Calculations on Al2PSb (I-42d) with r²SCAN+D3(BJ) yield a formation energy per atom of -0.44 eV per atom.
Calculations on Al3 Cu1 Pd2 (No. 123) with PET-MAD-S 1.6 (machine-learned potential) yield a formation energy per atom of -0.67 eV per atom.
With LDA, we obtain for Ag2 Au4 Cd3 (No. 12) (remark: doubtful: it includes the strain energy of another functional's geometry) a formation energy per atom of -0.13 eV per atom.
Calculations on Ca6Sn2O (P-3m1) with r²SCAN yield a formation energy per atom of -1.20 eV per atom.